rev-vdW-DF2 run on Ti(CH3CH(CH3)O)(CH3C(CH3)O) adsorbed on Si/Ti-terminated C54-TiSi2(131) (axes a < b < c) finished: smallest bond length between Ti of the adsorbate and Si of the surface = 2.59 Å, minimum Ti-Ti bond length between adsorbate and surface = 2.87 Å, smallest bond length between O of the adsorbate and Ti of the surface = 1.92 Å, longest carbon-carbon bond length in the adsorbate = 1.52 Å, longest intra-adsorbate Ti-O bond length = 2.05 Å, longest intra-adsorbate C-O bond length = 1.46 Å